Calculated properties

Q: What does HSE06 ΔSCF on r2SCAN+rVV10 geometries give for a C atom (in CH3; bonded to 3 H, and to Si of the surface) of reacted GaMe3 (split into C2H6ClGa (with Cl from the slab, with no bond to the surface) and CH3 (on Si)) on α-cristobalite-type SiO2(101) with a surface chlorine concentration of 4.9 × 10¹⁸ atoms m⁻² (coverage 0.61 × 10¹⁴ cm⁻²) (remark: its lab check passed, but had no case like this; other products may be lower)?
A: The C 1s core ionization energy (relative to the vacuum level of the surface with no adsorbate, calibrated using one experimental peak) is 289.67 eV.